the reaction SiH4* → SiH3* + H* on Si-terminated CoSi2(111) precovered with 1.8 PF3 per nm², 1.12 nm² cell by harmonic transition-state theory on RPBE//rev-vdW-DF2 => log10 kb (s⁻¹ per site, unit coverages) at 300 °C 2.6, log₁₀ of the reaction probability per gas-surface collision at 300 °C, without blocking by the layer -8.0
a-InGaZnO (In:Ga:Zn = 2:1:2), H atom (of a hydroxyl; nearest O at 0.978 and 2.03 Å; its O has Zn at 1.98 Å (which has 4 O), In at 2.31 Å (5 O), In at 2.49 Å (5 O)) at interstitial H (charge -1; as a hydroxyl; nearest metals Zn at 2.4 Å, In at 2.5 Å, Zn at 2.7 Å, In at 2.9 Å and In at 3.0 Å) by LAK on r2SCAN geometries (remark: such values missed their lab check, which had only other elements; a learned potential made the glass; it may ionize in a larger cell; metals trap two of the electrons, and in HSE06 such forms are almost never as stable as charge +1) => NQCC C_Q for ²H 0.263 MHz, electric field gradient asymmetry parameter 0.01
amorphous In-Ga oxide (In:Ga = 1:5), O atom (bonded to 1 In and 2 Ga; 3.82 Å from the defect) at interstitial H (charge -1; as a hydroxyl; nearest metals Ga at 2.5 Å, Ga at 2.5 Å, Ga at 2.6 Å, Ga at 2.6 Å and Ga at 2.9 Å) by LAK on r2SCAN geometries (remark: such values missed their lab check; a learned potential made the glass; metals trap two of the electrons, and in HSE06 such forms are almost never as stable as charge +1; includes a lasting rearrangement of the glass) => ¹⁷O quadrupole coupling constant (C_Q) 5.73 MHz
Si vacancy near the SiO2/4H-SiC(1-100) interface, in 4H-SiC, 1.9 Å from interface 1, site coordinated by 4 C by HSE06 (remark: one site in one model; the defect moves or rebonds away from this site; a broken-symmetry spin state; this method missed its lab check) => E(0/-2) − EV in terms of the 4H-SiC valence band edge 2.54 eV, 0/-2 transition level below the CBM of 4H-SiC 0.59 eV, E(0/-2) − EV, with EV of amorphous SiO2 4.69 eV, conduction band minimum of amorphous SiO2 minus the (0/-2) charge transition level 2.78 eV
the aqueous oxidation of the Si-B bond of SiH2(OH)-BH3⁻ (a cluster model of boron-doped silicon) by ClO⁻, 3 further explicit waters, etchant at 1 mol/L, one-step oxidation by r2SCAN-D4/SMD//B3LYP-D4 (remark: this method missed its lab check; continuum solvation is poor at so high a charge) => G(reactant complex) − G(separated reactants) at 25 °C 25.1 kJ/mol, Gibbs energy of the transition state relative to the separated reactants (Si-O forms, B-O forms, Si-B breaks and O-Cl breaks, 25 °C) 53.0 kJ/mol, Gibbs free energy of the product complex relative to the separated reactants at 25 °C -439.3 kJ/mol
cubic OsAl in #221, freestanding (110) thin film (t = 0.21 nm), 1 monolayer by r2SCAN (remark: the relaxation wasn't fully converged; magnetic here, unlike the bulk, perhaps spuriously) => electronic density of states at the Fermi energy, N(EF) 0.591 states/(eV atom)
non-crystalline SiO2 with 1 mol of OH per 6 mol of Si (simulation cell Si36O75H6), reaction Si-O + H2S → Si-SH + H-O of one molecule with one Si-O bond, attack on the Si of an SiO4 unit at one 1.63 Å bond chosen for a low saddle point, leaving O shared by 2 Si with a bridging angle of 136° by PBE0-D3(BJ) on r2SCAN+rVV10 geometries (remark: the glass is a bond-switching model) => theoretical Γ-point band gap of the cell before the molecule is introduced 8.26 eV, theoretical zone-centre energy gap of the cell before the neighbouring molecule reacts 6.58 eV, theoretical Eg(Γ) at the transition state 7.44 eV, theoretical Γ-point electronic gap of the cell in the reaction's final state 6.45 eV
hexagonal Os in #194, V impurity by r2SCAN (remark: this method missed its lab check on differences between solutes) => activation energy for vacancy-mediated diffusion at equilibrium, referenced to the most stable site 6.40 eV
atomic hydrogen adsorbed on molybdenum (321) with CH3 preadsorbed at 7.2 per nm², lateral cell area: 1.11 nm² by rev-vdW-DF2 (remark: the search may have missed a lower arrangement of the layer) => smallest bond length between H of the adsorbate and Mo of the surface 1.96 angstrom
polar orthorhombic Hf0.5Zr0.5O2 (space group Pca2_1) with 3.12% of the cations replaced by Y and 1.56% of the anions replaced by F, zero external stress, random alloy modelled by one Zr16Hf15YO63F SQS by r2SCAN => εr^S (static, mean) 23.5, εa at fixed strain (static, long axis) 20.4, constant-strain static dielectric constant, b-axis component 25.4, static dielectric constant along the polar c axis at fixed strain 24.7
HfZrO4 in Pc, Sb on Hf's site, net spin 1 μB at charge 0 and 0 μB at charge -1 by HISS (remark: one charge is never the lowest (negative U); the host also self-traps holes; such barriers missed their lab check, and real ones can be far lower) => classical hole-capture energy barrier from the crossing of the configuration-coordinate curves, initial charge -1 1.27 eV, hole capture barrier from Marcus theory (initial charge state -1) 0.91 eV
monoclinic HfO2, (Vac_O–Ca_Hf) defect complex, O site with Hf coordination number 3 and average bond distance 2.08 Å, supercell moment 0 μB for charge +2, 1 μB for charge +1, metastable atomic arrangement for charge +2 by HISS (remark: may be a broken-symmetry spin state; one charge is never the lowest (negative U); such values missed their lab check) => effective vibrational quantum ħΩ at charge +2 along the generalized coordinate Q between charge states +2 and +1 27 meV, Franck–Condon relaxation energy in charge state +1 after a vertical transition from charge state +2 1.48 eV, Huang–Rhys S of the final charge state +1 after a vertical transition at the geometry of charge state +2 45, effective vibrational quantum ħΩ at charge +1 along the generalized coordinate Q between charge states +2 and +1 29 meV, free-to-bound emission linewidth at 0 K (electron capture in charge state +2) 0.56 eV
cubic GaSb, N_Sb, zero net charge by r2SCAN => on-site IFC of N (isotropic) 9.2 eV/Å²
the aqueous cleavage of the Si-O bond of Si(OH)3-OSiH3 (a cluster model of SiO2) by HF2⁻, 4 further explicit waters, etchant at 1 mol/L, associative path by ωB97M-V/C-PCM//B3LYP-D4 (remark: this method missed its lab check) => free energy ΔG of the reaction intermediate referenced to infinitely separated reactants (adduct, 25 °C) 23.9 kJ/mol
an extra Br atom in amorphous Ta2N, in one cell, at the highest saddle of the easiest endless path, with nearby atoms Ta 2.47, Ta 2.51, Ta 2.52, Ta 2.56, Ta 2.58, Ta 2.76 Å away, without zero-point energy by r2SCAN (remark: not checked against measurements; a site's energy may be too low, if the glass itself settled; a most stable site has a host atom moved to another place, and a lower one may have been missed; for H in metallic glasses such barriers are mostly above the measured ones; a learned potential made the glass) => diffusion activation energy ED 4.66 eV
selenium-doped SnO2 (P42/mnm) with [Se_O] = 5.7×10²⁰ cm⁻³ (1.04% of that sublattice), q = 0 dopants in a periodic supercell, undoped-host r2SCAN lattice parameters, site symmetry Cs, scalar-relativistic by TASK on r2SCAN geometries (remark: not checked against measurements; another form is close in energy, and other methods may prefer it) => ΔEV on doping (host-core aligned) -0.037 eV, valence-band-edge spectral weight after doping 92 %, percentage contribution of selenium to the valence band maximum (VBM) 0.8 %, change in CBM energy due to doping, with the host atom cores as reference 0.051 eV, unfolded weight at the conduction band edge Ec 98 %, fraction of the conduction band edge state on selenium 0.9 %